First-principles data

Calculations on the complex formed by a P atom occupying a N lattice site and Be at an interstitial site (P_N–Beᵢ) in α-gallium mononitride (charge +1, spin 1/2, about Cs symmetry, nucleus: Ga with 4 N at 1.93 to 1.97 Å, 3.88 Å from the atom with the most spin) with HSE06 (remark: this charge is never the stable one; the isotropic part lacks core polarization) yield a principal value of A(⁶⁹Ga) closest to zero of 37.7 MHz, an intermediate-magnitude principal value of the ⁶⁹Ga hyperfine tensor of 38.2 MHz and a largest-magnitude principal value of the ⁶⁹Ga hyperfine tensor of 42.8 MHz. With HSE06, we obtain for a vanadium atom occupying a Ga lattice site in beta-gallium sesquioxide in C2/m (charge 0, spin 1, on the Ga site with 6 O at a mean 2.00 Å, about Cs symmetry, nucleus: Ga with 4 O at 1.83 to 1.86 Å, 3.33 Å from the atom with the most spin, mean of 2 alike) (remark: the isotropic part lacks core polarization) a principal value of A(⁶⁹Ga) closest to zero of 18.3 MHz, an intermediate-magnitude principal value of the ⁶⁹Ga hyperfine tensor of 18.4 MHz and a largest-magnitude principal value of the ⁶⁹Ga hyperfine tensor of 21.4 MHz.